crystal & symmetry & case & theory & result \\
\hline
CuYS$_2$ & P3m1, trigonal & temperature: 300 K & r2SCAN & cutoff frequency for 50% of the phonon heat transport in 100 nm grains 57 1/cm; cutoff frequency for 90% of the phonon heat transport in 100 nm grains 141 1/cm \\
SnLi$_2$F$_6$ & P4$_2$/mnm, tetragonal & - & HSE06 & ion-clamped dielectric constant 2.07; RI 1.44; birefringence 0.019; reflectivity below the band gap 0.032; optical polarizability 6.30 Å³ per formula unit \\
AlFeZnO$_4$ & Imma, orthorhombic & temperature: 600 K & r2SCAN+U & frequency at 50% cumulative lattice thermal conductivity 79 1/cm; frequency at 90% cumulative lattice thermal conductivity 241 1/cm \\
Cs2U2O7 & C2/m & - & r2SCAN & one-dimensional r.m.s. amplitude of vibration of cesium atoms at 0 K 0.049 angstrom; one-dimensional r.m.s. amplitude of vibration of uranium atoms at 0 K 0.029 angstrom; one-dimensional r.m.s. amplitude of vibration of oxygen atoms at 0 K 0.068 angstrom \\
ZrCaS$_3$ & Pnma, orthorhombic & temperature: 300 K & r2SCAN & v$_{median}$ of heat carriers along the axis of smallest κ 2.1 km/s; median lifetime of the phonons responsible for heat conduction along the hardest heat-flow direction 8.6 ps \\
MgNaCl$_3$ & R-3, rhombohedral & - & r2SCAN & Fröhlich polaron constant α of conduction electrons 2.66; polaron binding energy for electrons 101 meV; polaronic electron mass 0.67 mₑ; average LO phonon energy 37 meV \\
Sr2CoMoO6 & P-1 & - & r2SCAN+U and HSE06 & maximum polar LO phonon wavenumber 763 1/cm \\
Nd3FeO6 & Cmc21 & - & r2SCAN+U & mass-specific isochoric heat capacity at 298 K 0.347 J g⁻¹ K⁻¹ \\
RbInTe2 & I4/mcm & - & HSE06 + SOC & intrinsic Seebeck coefficient along the a axis at 900 K -449 uV/K; Seebeck coefficient along c at zero doping and T = 900 K -594 uV/K \\
Mg$_3$BaGeN$_4$ & Cm, monoclinic & temperature: 300 K & r2SCAN & single-grain lattice thermal conductivity κ$_l$ (a axis, 100 nm grain) 3.2 W/m-K; phonon thermal conductivity in the b direction inside one 100 nm grain 6.8 W/m-K; c-axis lattice thermal conductivity of a single 100 nm grain 3.1 W/m-K \\
ordered Mg$_{0.5}$Hg$_{0.5}$S & Cm, monoclinic & - & r2SCAN + SOC & Seebeck coefficient S (undoped, DOS scattering, 900 K) -813 uV/K \\
rutile SnO$_2$ & P4$_2$/mnm, tetragonal & electrons as charge carriers & HSE06 + SOC & S (300 K, doping 1e+18 cm⁻³) -306 uV/K; S (300 K, doping 1e+19 cm⁻³) -130 uV/K; S (300 K, doping 1e+20 cm⁻³) -33 uV/K \\